First-principles data

Within GGA-PBEsol, the (010) surface of MoP2 (space group Cmc21) (11.1 Å film) is found to have a DOS near EF (about ±0.2 eV) of 0.267 states/eV per atom. V_O⁰ (next to 1 Hf and 1 Zr) in tetragonal Hf3 O8 Zr1 (space group I-42m, #121) (supercell of 24 atoms) was studied in AM05, where its computed widest band gap in the vicinity of the Fermi level equals 2.573 eV and its computed ε(lowest unoccupied) − ε(highest occupied) equals 1.077 eV. zinc-blende CdS was studied in TASK, where its computed band gap equals 2.66 eV. Experiment gives it a band gap of 2.42 eV (sphalerite, 298 K). tetragonal Pb1 Se2 Sn1 (space group P4/mmm, #123) was studied in LDA (remark: doubtful: it includes the strain energy of another functional's geometry), where its mixing enthalpy with respect to Fm-3m PbSe and Fm-3m SnSe equals 3.093 meV per atom. monoclinic Ge1 N4 Si1 Zn2 (space group Pc, #7) was studied in GGA-PBE, where its mean bond length at the Ge site for 4-fold coordination equals 1.878 Å. Within GGA-PBEsol, Ba substituting for Th in ThOs$_2$B$_2$ (space group Fddd) (site fraction 1/6) is found to have a ΔE_sub of 2.01 eV. V_N⁰ (site 1 of 2) in hexagonal B1 N1 (space group P-6m2, #187) (supercell of 48 atoms) was studied in rev-vdW-DF2, where its average nearest-neighbor outward relaxation at the defect site equals -0.100 Å and its max. displacement of host atoms equals 0.100 Å. The (110) facet of stishovite (SiO2) (space group P42/mnm, #136) (15.0 Å slab) was studied in LDA, where its E_vac − E_CBM equals 4.43 eV. In the lab, SiO2 (amorphous) shows an electron affinity of 0.9 eV (300 K, approximate). Sc4In2Al3GaN10 (space group Cm) was studied in GGA-PBEsol, where its hole conductivity effective mass (directional harmonic mean) equals 0.633 m_e and its mixing enthalpy with respect to R-3m Sc2InAl2N5 and R-3m Sc2InGa2N5 equals 2.180 meV per atom. H_i⁰ in monoclinic K6 O7 Si2 (space group P21/c, #14) (supercell of 30 atoms) was studied in r2SCAN+D3(BJ), where its total spin magnetic moment of the cell equals 1 μB and its largest local magnetic moment (spin contribution) equals 0.075 μB. rhombohedral Ge1 Mg1 O6 Si1 Zn1 (space group R3, #146) was studied in GGA-PBE, where its V/N equals 9.7 Å³/atom. trigonal Bi1 Pd1 Pt1 Sb1 (space group P3m1, #156) was studied in MACE-MPA-0 (machine-learned potential), where its incompressibility equals 102 GPa. The (110) facet of L10 FeNi (space group P4/mmm, #123) (5.2 Å slab) was studied in r²SCAN, where its E_vac − EF equals 4.68 eV. orthorhombic WTe2 was studied in PBE+D3(BJ), where its enthalpy of formation equals -0.08 eV per atom. Experimentally, WTe2 (Pmn21) has a formation enthalpy of -38 kJ/mol, or -0.131 eV/atom (single crystal, 298.15 K, fluorine combustion calorimetry). The (11-20) facet of trigonal Pb1 Se3 Sn2 (space group P-3m1, #164) (6.4 Å slab) was studied in GGA-PBEsol, where its mean NN distance equals 2.878 Å, its slab thickness between the outermost nuclei equals 4.004 Å and its shortest interatomic distance equals 2.821 Å. Within SevenNet-0 (machine-learned potential), monoclinic Ge2 Sb2 Te5 (space group Cm, #8) is found to have a V/N of 32.6 Å³/atom.